DFT results

Task: estimate the RPBE ΔSCF on r2SCAN+rVV10 geometries result for a surface Ta atom (bonded to 5 N, and to Cl of the adsorbate; 0.6 Å below the adsorbate-free surface's top heavy atom; one of 4 alike) beside reacted SnCl4 (split into Cl2Sn (on Ta) and 2 × Cl (on Ta)) on bare cubic TaN(100), distorted (coverage 0.65 per nm²) (remark: its lab check passed, but had no case like this; the thin slab distorts; the surface is metastable, as it has a lower form; the slab is probably too thin, so it may be 0.4 eV off; other products may be lower).
Answer: binding energy offset of the tantalum 4f7/2 photoemission peak from the substrate's own peak -0.01 eV